DFT results

[PBEsol] ZnLa2Ca (P4/mmm, No. 123): volume = 31 Å³/atom
[HSE06] ZnAu2Ba2 (Immm, No. 71): density of states within about 0.2 eV of the Fermi level = 0.383 states/eV per atom
[HSE06] KRbCs2I4 (Cmmm, No. 65): mean electron effective mass = 0.36 m_e
[LDA] TiLi2I6 (R-3, No. 148): bulk modulus = 22 GPa
[LAK] MoLa3O6 (R-3, No. 148) (remark: not the ground state): net magnetic moment = 0.3 μB/atom
[TM] MgZn2O3 (I-4m2), at 6 GPa: volume = 11 Å³/atom
[PBEsol] HgMg3Te4 (P-43m, No. 215) (remark: doubtful): mean lattice thermal conductivity at 300 K = 2.066 W/(m K), mean lattice thermal conductivity at 300 K with a single isotope of each element = 2.092 W/(m K)
[PBEsol] Cs4SSe (R-3m, No. 166) (remark: without LO-TO splitting): highest zone-center phonon frequency = 151 cm-1
[AM05] Al3PtRhRu (Amm2, No. 38), +3% (001) biaxial strain: density of states within about 0.2 eV of the Fermi level = 0.246 states/eV per atom
[HSE06] LiCd2InTe2Se2 (Fmm2): theoretical band gap = 1.8 eV
[PBEsol] Mg2SrBa2As4 (C2/m, No. 12): formation energy = -1.0 eV/atom
[r²SCAN] Al2Mo2C (P63/mmc, No. 194): density = 5.910 g/cm³, mean distance to the nearest neighbour = 2.309 Å, lattice constant a = 3.005 Å, lattice constant c = 18.54 Å, mean distance from the Al site to its 10 nearest neighbours = 2.885 Å